{"compound": "*TaF₅ + *SiI₃ → *TaF₄ + *SiFI₃ on Si-terminated TaSi₂(101̄2)", "method": "rev-vdW-DF2", "remark": "further bonds break past the saddle", "Ta-F bond length in the transition state (breaking bond) [Å]": 2.20, "F-Si bond length in the transition state (forming bond) [Å]": 2.12, "ν‡ (magnitude of the imaginary frequency, fixed slab) [1/cm]": 159, "total net Bader charge of the adsorbed species in the TS geometry [e]": -0.58, "zero-point energy correction to the forward activation energy [eV]": -0.01}
{"compound": "F atom transfer from adsorbed TaF₂ to the Al-terminated Al₃Ta(110) surface, leaving TaF*", "method": "rev-vdW-DF2", "remark": "DFT didn't follow the whole path", "Ta-F bond length in the transition state (breaking bond) [Å]": 2.77, "ν‡ (magnitude of the imaginary frequency, fixed slab) [1/cm]": 61, "total net Bader charge of the adsorbed species in the TS geometry [e]": -1.31, "zero-point energy correction to the forward activation energy [eV]": -0.02}